DFT results

DFT-HSE06 gives Ca2AgGa [Fm-3m, no. 225] a calculated band gap of 0.00 eV.
rVV10 predicts that BeMgSn2Sb4 [I-42m, no. 121] has an enthalpy of formation of -0.04 eV/atom.